First-principles data

cubic SnS₂ (tin(IV) sulfide) (Fd-3m, no. 227) was studied in r2SCAN+D3(BJ), where its energy relative to the 1T phase equals 1.96 meV/atom.
Within LDA, cubic HfS₂ (hafnium disulphide) (Fd-3m, no. 227) is found to have an energy relative to the 1T phase of 13.28 meV/atom.
Within HISS+SOC, rhombohedral SnSe₂ (tin(IV) selenide) (R-3m, no. 166) (remark: doubtful: it includes the strain energy of another functional's geometry) is found to have an energy relative to the 1T phase of 1.25 meV/atom.